First-principles data

Crystal	Symmetry	System	experiment	Functional	Remark	Result
Au₆Ba₂Ge₃	P6̄2m	(101̄0) surface, 6.8-Å-thick slab	-	DFT (r2SCAN)	-	work function φ 2.98 eV
ordered MoS₁.₇₅Te₀.₂₅	Cm	Teᵢ[0] defect, supercell size: 24 atoms	-	r2SCAN+D3(BJ)	doubtful: the cells may differ in a second way, such as a distortion that only some of them made, so their differences needn't come from the stated change	largest displacement of a host atom 1.062 Å
MgSiO₃ perovskite	-	-	MgSiO3 (enstatite, Pbca): band gap 8.8 eV (300 K, normal-incidence specular reflectance)	evGW0@r2SCAN	-	calculated largest gap near EF 9.502 eV; calculated energy gap between occupied and unoccupied states 9.502 eV
ordered Mg₀.₅Hg₀.₅Te	I4̄2d	-	-	rVV10	-	electron band mass 0.07 mₑ